{"compound": "elementary step CHC(O)O* + * → CC(O)O* + H* on Ru(101̄5)", "method": "rev-vdW-DF2", "length of the breaking C-H bond in the transition state [Å]": 1.36, "ν_imag of the transition state (magnitude, slab frozen) [cm^-1]": 403, "net charge on the adsorbate at the saddle point (Bader partitioning) [e]": -1.24, "ZPVE correction to the forward barrier height [eV]": -0.17}